When a CuYP2Se6 monolayer isostructural with monolayer CuInP2S6 (uniform polarization reversal at fixed lattice, starting with the dipole pointing up, s is the path length over all atoms) is calculated with r²SCAN+rVV10 (remark: not checked against measurements), the electrostatic potential offset of the upper vacuum from the lower vacuum at path coordinate s = 0.23 Å is 0.34 V, the electrostatic potential offset of the upper vacuum from the lower vacuum at path coordinate s = 0.48 Å is 0.29 V, the electrostatic potential offset of the upper vacuum from the lower vacuum at path coordinate s = 0.69 Å is 0.24 V, the electrostatic potential offset of the upper vacuum from the lower vacuum at path coordinate s = 1.04 Å is 0.14 V, the electrostatic potential offset of the upper vacuum from the lower vacuum at path coordinate s = 1.5 Å is 0.07 V and the electrostatic potential offset of the upper vacuum from the lower vacuum at path coordinate s = 1.8 Å is 0.00 V.